DFT results

Formula	Space group	experiment	Theory	Calculated band gap [eV]
Ga3BN4	Cm	-	r²SCAN	2.77
OsPS	P2_1/c	-	HSE06	1.68
AgZn2BO4	I-42m	-	HSE06	2.13
Li5AlCl8	Cmmm	-	DD-r2SCANH	8.80
SrWN3	P1	-	r²SCAN	1.34
ordered Sc0.125Al0.875N	Cm	-	HSE06	5.35
ScI3	R-3	-	HSE06	3.04
gamma-tellurium dioxide	-	TeO2 (α, P41212): optical gap 3.75 eV	HSE06	4.25